First-principles data

Q: What does r²SCAN give for PtMgBa3O6 (R-3c) (for T = 600 K)?
A: The phonon thermal conductivity along the a axis is 2.2 W/m-K, the b-axis lattice thermal conductivity is 2.2 W/m-K and the κ_L,c is 3.4 W/m-K.

Q: What does r2SCAN+SOC give for holes in Au2BaSiSe3S (P1) (remark: The undoped crystal's own electrons and holes change the coefficient by 10 μV/K or more up to 10¹⁸ per cm³ at 900 K, and the second set's often at heavier doping and lower temperature too. Those values hang on the gap, and on giving electrons and holes the same relaxation time. r2SCAN usually makes a gap too narrow. HSE06 gives these bands a gap of 1.41 eV)?
A: The S at carrier concentration 1e+18 cm⁻³ and T = 300 K is 422 μV/K, the S at carrier concentration 1e+19 cm⁻³ and T = 300 K is 228 μV/K and the S at carrier concentration 1e+20 cm⁻³ and T = 300 K is 74 μV/K.

Task: estimate the r2SCAN+SOC result for holes in ordered Sr0.25Ca0.75Te (Cmmm).
Answer: S at carrier concentration 1e+18 cm⁻³ and T = 600 K 544 μV/K, S at carrier concentration 1e+19 cm⁻³ and T = 600 K 348 μV/K, S at carrier concentration 1e+20 cm⁻³ and T = 600 K 165 μV/K and S at carrier concentration 1e+21 cm⁻³ and T = 600 K 51 μV/K

Task: estimate the r2SCAN+rVV10 result for alpha-titanium nitride bromide (Pmmn).
Answer: average on-site force constant of Ti 262 N/m, average on-site force constant of N 259 N/m and average on-site force constant of Br 86 N/m